First-principles data

formula, system, theory, remark, "log10 of the backward rate constant in s⁻¹ (300 °C, per site at unit coverages)"
the reaction Mo(NH2)(HF)F3* → Mo(NH2)F3* + HF* on Mo/N-terminated β-Mo2N(001), -, harmonic transition-state theory on rev-vdW-DF2, this method missed its lab check on barriers; a lower minimum than the products' lies just after the saddle, 10.3
the reaction CH2* → CH* + H* on Ir(111) precovered with 5.8 I per nm², 1.03 nm² cell, harmonic transition-state theory on rev-vdW-DF2, this method missed its lab check on clean surfaces' barriers; the saddle is mainly another motion than the bond's breaking, 5.6